Within GLLB-SC, SnGeSSe [Pm] (+2.25% shear strain between [010] and [100]) is found to have a calculated band gap of 1.09 eV. Al3GaSb2As2 [Cmm2] (+3.6% biaxial strain in the (001) plane) was studied in HSE06@PBE, where its calculated band gap equals 0.77 eV. YPb3 [Pm-3m] was studied in r2SCAN, where its bulk modulus equals 55 GPa. antiperovskite MgCo3C [Pm-3m] was studied in PBE, where its net magnetic moment equals 0.22 μB per atom. CeH3O3 [P63/m] was studied in LAK, where its largest spin moment on one atom equals 1.000 μB. Within PBE, CsHgBr3 [Pm-3m] (at 0.5 GPa) is found to have a density of states within about 0.2 eV of the Fermi level of 0.144 states/eV per atom. YScAlN3 [Cm] (+3% uniaxial strain along [010]) was studied in r2SCAN (remark: doubtful), where its mean electron effective mass equals 0.33 electron masses. TaZrSe4 [P-3m1] (on the lattice of TaMoSe4) was studied in vdW-DF, where its density of states within about 0.4 eV of the Fermi level equals 0.582 states/eV per atom. SbGaS2Te [Imm2] (at 2 GPa) was studied in PBE0, where its calculated smallest direct gap equals 1.011 eV. CoAgAl2 [P4/mmm] (-1% biaxial strain in the (001) plane) was studied in PBEsol, where its lattice constant a equals 2.821 Å, its lattice constant c equals 6.821 Å, its density equals 6.752 g/cm³, its mean distance to the nearest neighbour equals 2.538 Å, its shortest distance from Co to its first shell of neighbours equals 2.443 Å and its longest distance from Co to its first shell of neighbours equals 2.443 Å. TiV2NbO8 [Pm] (+3% uniaxial strain along [001]) was studied in PBEsol, where its density of states within about 0.4 eV of the Fermi level equals 0.319 states/eV per atom, its spin polarisation near the Fermi level equals 46.09 %, its largest spin moment on one atom equals 0.929 μB, its energy relative to the unstrained cell equals 1.762 meV/atom and its uniaxial stress, positive in tension equals 1.363 GPa. Sn3C2Ge [I-4m2] was studied in PET-MAD-S 1.6 (machine-learned potential) (remark: without LO-TO splitting), where its highest zone-center phonon frequency equals 576 cm⁻¹.